Calculations on gaseous AlCl2(SH)⁺ (doublet, cation of: dichloro(sulfanyl)aluminium) with ωB97X-D3(BJ) yield a center-to-ligand Al-Cl separation of 2.025 Å, an Al–S distance of 2.355 Å, a chlorine–aluminum–chlorine angle of 143 deg, a minimum bond angle θ(Cl–Al–S) of 108 deg and a largest Cl–Al–S bond angle of 109 deg.

With ωB97X-D3(BJ), we obtain for the reactant-side complex (gas-phase ligand exchange, AlCl₃ + SiH(CH₃)₃ → AlHCl₂ + SiCl(CH₃)₃) (spin multiplicity 1) a distance between the Al and Cl atoms whose bond is broken in the reaction of 2.10 Å, a MBO of the Al–Cl bond that breaks in the reaction of 1.14, a distance between the Si and H atoms whose bond is broken in the reaction of 1.54 Å, a MBO of the Si–H bond that breaks in the reaction of 0.62, a distance between the Al and H atoms that become bonded in the reaction of 1.77 Å and a Mayer bond order of the new Al–H bond made by the reaction of 0.31.

With ωB97X-D3(BJ), we obtain for the insertion reaction Al(CH<sub>3</sub>)<sub>2</sub>Cl + SiF<sub>2</sub> → Al(SiClF<sub>2</sub>)(CH<sub>3</sub>)<sub>2</sub> in the gas phase an internuclear separation of the reacting Al–Cl bond in the first reactant of 2.11 Å, a Mayer's bond order for the reacting aluminum-chlorine bond in the first-listed reactant of 1.14 and a net charge on the Al atom in reactant 1 by Hirshfeld partitioning of 0.58 e.